Calculated properties

Task: estimate the r2SCAN meta-GGA result for Sc3SiC [Pm-3m].
Answer: average volume per atom 17.3 Å3/atom

Task: estimate the r2SCAN meta-GGA result for TaRu2Ti [Fm-3m].
Answer: formation energy -0.61 eV per atom

Q: What does EV93 give for SrCaHgP2 [Cmc21]?
A: The computed direct band gap is 0.943 eV.

Q: What does DFT (PBEsol) give for Cu4InSn [F-43m]?
A: The intrinsic resistivity at 300 K is 8.6 μΩ·cm.

Task: estimate the HSE03 result for TaPd2Ni [P4/mmm] (-2.4% biaxial strain in the (001) plane) (remark: without LO-TO splitting).
Answer: highest-frequency Γ mode without LO–TO splitting 249 cm-1

Task: estimate the DFT (PBEsol) result for Ca3Al2Se6 [R3].
Answer: electron effective mass 0.27 m_e

Q: What does DFT (PBEsol) give for Sn4AsI2Br3 [C2/m]?
A: The G_Hill is 10.85 GPa, the E_Hill is 27.57 GPa, the maximum zone-centre phonon frequency ω_max of the modelled cell is 155.5 cm-1, the ΔH_mix relative to Sn4AsI5 (C2/m) and Sn4AsBr5 (C2/m) is 2.335 meV atom⁻¹, the Poisson's ratio (Hill) is 0.271 and the speed of sound (longitudinal, polycrystalline) is 2.580 km s⁻¹.

Q: What does revM06 give for BaPbZnO2Br2 [Cm]?
A: The computed Eg is 5.65 eV.